Calculated properties

Calculations on a (11-22)-oriented surface of Hf2Mn3Ta in P63/mmc with r²SCAN+rVV10 yield a surface energy of 2.50 J/m2. Calculations on the (01-1) surface of Hf15PtC8N8 in P1 with r²SCAN yield a surface energy of 2.27 J/m2. With r²SCAN, we obtain for the (112) surface of Be2PbSiP4 in I-4 (remark: may be polar) a surface energy of 0.96 J/m2. Calculations on a (112)-oriented surface of IrMnY in Imma with r²SCAN yield a surface energy of 1.79 J/m2. Calculations on the (110) surface of ScIn in P4/mmm with r²SCAN+rVV10 yield a surface energy of 1.26 J/m2. With r²SCAN+rVV10, we obtain for a (100)-oriented surface of aragonite-type BaCO3 a surface energy of 0.59 J/m2. With r²SCAN, we obtain for the (103) surface of NbCoRu in Imma a surface energy of 2.53 J/m2. With r²SCAN, we obtain for a (110)-oriented surface of C15 Fe2Hf a surface energy of 2.71 J/m2. With r²SCAN+rVV10, we obtain for a (103)-oriented surface of Cr2Rh3 in I4/mmm a surface energy of 2.69 J/m2. Calculations on a (230)-oriented surface of HgSe4Zn3 in Pmn21 with r²SCAN yield a surface energy of 0.30 J/m2. Calculations on a (013)-oriented surface of GeRu2 in Pnma with r²SCAN yield a surface energy of 1.92 J/m2. With r²SCAN, we obtain for a (111)-oriented surface of GaHTi3 in Pm-3m a surface energy of 1.92 J/m2. With r²SCAN+U+rVV10, we obtain for a (01-12)-oriented surface of GeNi7O16 in P-3m1 (spin polarization neglected) a surface energy of 2.04 J/m2. Calculations on a (011)-oriented surface of Ag2BaGeTe4 in I222 with r²SCAN (remark: perhaps lowered by a distortion) yield a surface energy of 0.33 J/m2. Calculations on a (110)-oriented surface of CZn3Zr3 in Fd-3m with r²SCAN yield a surface energy of 1.98 J/m2. With r²SCAN, we obtain for a (110)-oriented surface of Cd3MgS4 in Pmn21 a surface energy of 0.46 J/m2. With r²SCAN, we obtain for a (01-15)-oriented surface of CaO8P2Sr2 in R-3m a surface energy of 0.78 J/m2. With r²SCAN, we obtain for a (130)-oriented surface of CoPaZr in Fddd (spin polarization neglected) a surface energy of 1.84 J/m2. With r²SCAN, we obtain for the (20-23) surface of Mo2Ni3Si in P63/mmc a surface energy of 2.99 J/m2. With r²SCAN+rVV10, we obtain for a (011)-oriented surface of Ag8CrS8Sn3Te4 in Fmm2 (remark: may be polar) a surface energy of 0.40 J/m2. With r²SCAN, we obtain for a (21-31)-oriented surface of Eu3H in P63/mcm a surface energy of 0.63 J/m2. With r²SCAN, we obtain for a (22-1)-oriented surface of Fe3Mn2 in C2/c (remark: perhaps lowered by a distortion) a surface energy of 1.84 J/m2. With r²SCAN, we obtain for a (110)-oriented surface of Ga16N15P in Im-3m (remark: perhaps lowered by a distortion) a surface energy of 1.48 J/m2. With r²SCAN, we obtain for a (110)-oriented surface of Co2HgY6 in Immm a surface energy of 0.96 J/m2.